First-principles data

optB88-vdW//rev-vdW-DF2 run on dissociation of adsorbed SiHF3 into adsorbed SiF3 and H on Rh(100) (remark: the same calculation in rev-vdW-DF2 missed its lab check; it probably has a faster way to split; no saddle was found on the path) finished: energy of the proposed path's top above the adsorbed reactant = 0.06 eV, energy of the proposed path's top relative to the gas-phase reactant = -0.23 eV
RPBE//rev-vdW-DF2 run on surface reaction MoO2Br2_ads → MoOBr2_ads + O_ads on Mo(110) with 14.3 × 10¹⁴ cm⁻² of preadsorbed Al, 1.12 nm² of surface per periodic cell (remark: an adsorbed state may be short-lived; it may split as it lands; the barrier may be far too high, as the top wasn't joined to the reactant; no saddle, as the path falls straight to the products) finished: energy of the proposed path's top above the adsorbed reactant = 0.37 eV
r2SCAN+rVV10//rev-vdW-DF2 run on the reaction Al(CH3CH(CH2)CH3)2(iPr-amd)* → Al(CH3CH(CH2)CH3)2* + iPr-amd* on Al/Cu-terminated η2-CuAl(001) (axes b < c < a), iPr-amd: N,N'-diisopropylacetamidinate (remark: the same calculation in rev-vdW-DF2 missed its lab check; no saddle, as the path falls straight to the products; the top lies below the separated reactants or products) finished: energy of the proposed path's top above the adsorbed reactant = -0.09 eV, energy of the proposed path's top relative to the gas-phase reactant = -1.53 eV
optB88-vdW//rev-vdW-DF2 run on the reaction Al(C2H5)3* → Al(C2H5)2* + C2H5* on Al/Ir-terminated IrAl(110) precovered with 2.9 CH2CHCH2 per nm², 1.02 nm² cell (remark: the same calculation in rev-vdW-DF2 missed its lab check on clean surfaces' barriers; an adsorbed state may be short-lived; it may split as it lands; the barrier may be too high, as the path starts above the reactants' lowest state; the layer rearranges into a higher form than its reference, and a lower one may exist; no saddle was found on the path) finished: energy of the proposed path's top above the adsorbed reactant = 1.25 eV